DFT results

intermetallic SrHgAl [Imm2] | r2SCAN | CIE L* 80 | a* (CIELAB colour) -1 | color parameter b* 6 | C* value in CIELAB color space 6
Ca2Rh4CuAs3 [P-4m2] | r2SCAN | σ_abs/V for a small spherical nanoparticle in water at λ = 400–700 nm 20 μm²/μm³ | σ_abs/V for a small spherical nanoparticle in water at λ = 700–1350 nm 5.7 μm²/μm³
barium yttrium gold telluride BaYAuTe3 [P2_1/m] | r²SCAN+rVV10 | electron effective mass m* 0.40 m_e
C20H16Br2CuN8S2 [P-1] | r²SCAN+rVV10 | n(Cu 3d) per atom summed over filled states 9.4 | normalized first moment of the occupied Cu 3d projected density of states about the VBM -2.49 eV | n(C 2p) per atom summed over filled states 2.7 | normalized first moment of the occupied C 2p projected density of states about the VBM -5.23 eV | n(N 2p) per atom summed over filled states 3.3 | normalized first moment of the occupied N 2p projected density of states about the VBM -5.46 eV
Se1 Te3 Y4 [Cmmm] | r²SCAN+rVV10 | ε_2 at 3 eV excluding the intraband (Drude) term 2.9 | ε_2 at 5 eV excluding the intraband (Drude) term 8.0
manganous thiocyanate [C2/m] | r²SCAN+rVV10 | abs(C_Q) for S 34.2 MHz | highest S NQR frequency 17.1 MHz
iridium boride Ir2B3 [P6_3/mmc] | r2SCAN | avg. Bader vol. (Ir) 15.7 Å3 | avg. Bader vol. (B) 6.5 Å3
CuPtAsO6 [C2/c] | r²SCAN+U | average volume per atom 10.4 A^3/atom
Ba3Ca2 [Cmcm] | r2SCAN | formation energy -0.02 eV atom⁻¹
yttrium nickel gold germanide Y2Ni4AuGe3 [P-4m2] | r2SCAN | PDOS(E_F) of yttrium 4d orbitals per eV per atom of Y 0.76 | PDOS(E_F) of nickel 3d orbitals per eV per atom of Ni 0.67 | PDOS(E_F) of gold 5d orbitals per eV per atom of Au 0.17 | PDOS(E_F) of germanium 4s orbitals per eV per atom of Ge 0.040 | PDOS(E_F) of germanium 4p orbitals per eV per atom of Ge 0.46
hafnium chromium germanide HfCrGe [I4/mmm] | r2SCAN | computed band gap including spin-orbit coupling 0.00 eV
CaCuGe2O6 [P21/c] | r²SCAN+U | abs(C_Q) for Cu 90.9 MHz | highest Cu NQR frequency 47.5 MHz
scandium molybdenum carbide Sc2Mo2C3 [C2/m] | r2SCAN | average Bader charge of Sc 1.67 e | average Bader charge of Mo 0.93 e | average Bader charge of C -1.73 e
tantalum ruthenium phosphide TaRuP [P-62m] | r2SCAN | net magnetic moment μ 0.09 Bohr magnetons per atom
ScAl3 [P63/mmc] | r2SCAN | abs(C_Q) for Al 2.42 MHz | highest Al NQR frequency 0.724 MHz
C1 N2 Zr8 [C2/m] | r2SCAN | avg. Bader vol. (Zr) 19.7 Å3 | avg. Bader vol. (C) 14.4 Å3 | avg. Bader vol. (N) 13.1 Å3
intermetallic Fe4Pd15Cu [P4/mmm] | r2SCAN | Fe–Pd nearest-neighbor distance 2.67 angstrom | shortest Pd–Pd bond length 2.72 angstrom | Pd–Cu nearest-neighbor distance 2.73 angstrom
intermetallic Hf2Ni2Cu3 [C2/m] | r2SCAN | ε_2 at 3 eV excluding the intraband (Drude) term 14 | ε_2 at 5 eV excluding the intraband (Drude) term 9.3
europium dysprosium niobium oxide Eu2DyNbO6 [I4/m] | r2SCAN | Nb–O nearest-neighbor distance 2.00 angstrom | Dy–O nearest-neighbor distance 2.21 angstrom | Eu–O nearest-neighbor distance 2.57 angstrom
Br10 Mo3 Se7 Te2 [P-1] | r²SCAN+rVV10 | n-type DOS effective mass 4.2 m_e | CB effective density of states at 300 K 2.2e+20 cm⁻³ | energy difference between the first and second conduction bands 0.00 eV | effective hole mass 3.1 m_e | hole density-of-states effective mass 3.3 m_e | effective density of states in the valence band at 300 K 1.5e+20 cm⁻³
rubidium chromium arsenide Rb2CrAs2 [Ibam] | r²SCAN+rVV10 | rubidium electric field gradient (V_zz) -2.98 ×10²¹ V/m² | (V_xx − V_yy)/V_zz at the Rb site 0.26 | abs(C_Q) for Rb 9.63 MHz | highest Rb NQR frequency 4.87 MHz | chromium electric field gradient (V_zz) -3.46 ×10²¹ V/m² | (V_xx − V_yy)/V_zz at the Cr site 0.06
scandium palladium silicide Sc2Pd2Si [C2/c] | r2SCAN | scandium electric field gradient (V_zz) -2.20 ×10²¹ V/m² | (V_xx − V_yy)/V_zz at the Sc site 0.52 | abs(C_Q) for Sc 11.7 MHz | highest Sc NQR frequency 2.44 MHz | palladium electric field gradient (V_zz) 12.4 ×10²¹ V/m² | (V_xx − V_yy)/V_zz at the Pd site 0.53
Al1 Cu2 Se2 Te1 [Cmc2_1] | r2SCAN | R(450 nm) 23 % | R(550 nm) 15 % | R(633 nm) 13 % | R(650 nm) 12 %
strontium lanthanum indium oxide SrLa2InO [P4/mmm] | r²SCAN+rVV10 | n(In 5p) per atom summed over filled states 2.6 | E_F-referenced center of mass of the occupied In 5p partial DOS -1.28 eV | n(O 2p) per atom summed over filled states 4.9 | E_F-referenced center of mass of the occupied O 2p partial DOS -5.34 eV